Simulation summary

a-In–Ga–Zn–O with cation ratio In:Ga:Zn = 5:1:6, Zn atom (neighbours O at 1.92, 2.00 and 2.01 Å; H at 1.56 Å; nearest metal In at 2.89 Å; 1.56 Å from the defect) at interstitial H (charge -1; as H on metal; nearest metals Zn at 1.6 Å, In at 2.0 Å, Zn at 2.4 Å, Zn at 2.6 Å and Zn at 3.2 Å) by r2SCAN (remark: such values missed their lab check; a learned potential made the glass; usually not the lowest form at this charge; includes a lasting rearrangement of the glass) -> ⁶⁷Zn NMR quadrupolar coupling parameter C_Q -23.2 MHz, EFG tensor asymmetry 0.50
amorphous Ga-Zn oxide (Ga:Zn = 1:2), Zn atom (bonded to 4 O; 3.44 Å from the defect) at interstitial H (charge +1; as a hydroxyl; nearest metals Ga at 2.4 Å, Zn at 2.5 Å, Zn at 2.6 Å, Zn at 2.8 Å and Ga at 2.9 Å) by HSE06 on r²SCAN geometries (remark: such values missed their lab check; a learned potential made the glass; includes a lasting rearrangement of the glass) -> ⁶⁷Zn NMR quadrupolar coupling parameter C_Q 45.4 MHz
a-In–Ga–Zn–O with cation ratio In:Ga:Zn = 2:3:1, Zn atom (bonded to 3 O; to 4 O without the defect; 3.19 Å from the defect) at interstitial H (charge -1; as a hydroxyl; nearest metals Ga at 2.3 Å, In at 2.8 Å, In at 2.8 Å, In at 2.9 Å and Ga at 2.9 Å) by HSE06 on r²SCAN geometries (remark: such values missed their lab check; a learned potential made the glass; metals trap two of the electrons, and in HSE06 such forms are almost never as stable as charge +1; includes a lasting rearrangement of the glass) -> ⁶⁷Zn NMR quadrupolar coupling parameter C_Q 8.2 MHz
amorphous In-Zn oxide (In:Zn = 1:3), Zn atom (bonded to 4 O at 1.96 to 2.08 Å) (the higher in coupling of 2 such), defect-free, quenched sample 5 by r2SCAN (remark: such values missed their lab check; a learned potential made the glass) -> ⁶⁷Zn NMR quadrupolar coupling parameter C_Q 21.0 MHz, EFG tensor asymmetry 0.51